Calculated properties

clean Ta(110) surface, surface Ta atom (bonded to H and 10 Ta, and to Si and I of the adsorbate; 0.2 Å above the adsorbate-free surface's top heavy atom) beside reacted SiH2I2 (split into SiH (on Ta), H (on Ta) and 2 × I (on Ta)), adsorbed at an areal density of 0.81/nm² by r²SCAN ΔSCF on r²SCAN+rVV10 geometries (remark: its lab check passed, but had no case like this; other products may be lower) → Ta 4f7/2 BE (vs. E_F, one-point calibration to experiment) 22.37 eV, Ta 4f7/2 core-level shift with respect to the substrate line 0.80 eV, Ta 4f7/2 CLS in the initial-state approximation, relative to the substrate peak 0.88 eV, Ta 4f7/2 final-state shift vs. the substrate line -0.08 eV
C replacing Ga near the interface between an Al2O3 overlayer and GaN(0001), depth 3.3 Å in the GaN, Ga-polar (0001) face against Al2O3, interface 1 by TASK (remark: one site in one model; one charge is only metastable; includes a wider rearrangement of the stack; involves a charge at which the stack's own anions bond to each other; an unsure charge correction; the same calculation in HSE06 missed its lab check) → thermodynamic charge-state transition energy (+5/+4) from the valence band top of GaN -0.70 eV